Simulation summary

Within r2SCAN+rVV10, a surface O atom (bonded to 3 Hf; 3.9 Å below the adsorbate-free surface's top heavy atom) beside reacted F2 (split into 2 × F (on Hf)) on amorphous HfO2 with 6.7 OH per nm² (coverage 0.84 per nm²) (remark: one small patch, and a learned potential made the glass; other products may be lower) is found to have a minimum O–Hf bond length of 2.02 Å and a largest bonded O–Hf distance of 2.16 Å.